Bi2InS6Tl3 (space group C2/m) was studied in r2SCAN+rVV10, where its nearest neighbours (In–S) equals 2.65 Å, its nearest neighbours (Bi–S) equals 2.82 Å and its nearest neighbours (Tl–S) equals 3.14 Å. Ir3Si2Sr (space group Imma) was studied in r2SCAN meta-GGA, where its nearest neighbours (Ir–Si) equals 2.42 Å and its nearest neighbours (Sr–Si) equals 3.18 Å. Within r2SCAN meta-GGA, Sc2MgIn9 (space group P4/mmm) is found to have a nearest neighbours (Sc–In) of 3.16 Å, a nearest neighbours (In–In) of 3.19 Å and a nearest neighbours (Mg–In) of 3.19 Å. BaBi7O24Ti6 (space group P1) was studied in r2SCAN meta-GGA, where its nearest neighbours (Ti–O) equals 1.74 Å, its nearest neighbours (Bi–O) equals 2.18 Å and its nearest neighbours (Ba–O) equals 2.70 Å. Within r2SCAN+rVV10, NaClO4·2H2O (space group P-1) is found to have a nearest neighbours (H–O) of 0.97 Å, a nearest neighbours (Cl–O) of 1.44 Å and a nearest neighbours (Na–O) of 2.33 Å. Within r2SCAN meta-GGA, ScCoBi (space group F-43m) is found to have a nearest neighbours (Co–Bi) of 2.71 Å and a nearest neighbours (Sc–Co) of 2.71 Å. Ga3RuTi6 (space group P21/m) was studied in r2SCAN meta-GGA, where its nearest neighbours (Ti–Ru) equals 2.60 Å, its nearest neighbours (Ti–Ga) equals 2.66 Å and its nearest neighbours (Ti–Ti) equals 2.74 Å. AgBi2IrO6 (space group R3) was studied in r2SCAN meta-GGA, where its nearest neighbours (Ir–O) equals 1.98 Å, its nearest neighbours (Ag–O) equals 2.26 Å and its nearest neighbours (Bi–O) equals 2.31 Å. Within r2SCAN meta-GGA, Ge2Mn6P (space group P-62m) is found to have a nearest neighbours (Mn–P) of 2.31 Å and a nearest neighbours (Mn–Ge) of 2.46 Å. Within r2SCAN+rVV10, La5NSb2Se (space group P4/mmm) is found to have a nearest neighbours (La–N) of 2.38 Å, a nearest neighbours (La–Se) of 2.92 Å and a nearest neighbours (La–Sb) of 3.34 Å. Within r2SCAN meta-GGA, As2InO8Tl3 (space group C2/m) is found to have a nearest neighbours (As–O) of 1.67 Å, a nearest neighbours (In–O) of 2.17 Å and a nearest neighbours (Tl–O) of 2.74 Å. Within r2SCAN+U, SrPuO2Br (space group P21/m) is found to have a nearest neighbours (Pu–O) of 2.16 Å, a nearest neighbours (Sr–O) of 2.41 Å and a nearest neighbours (Pu–Br) of 3.19 Å.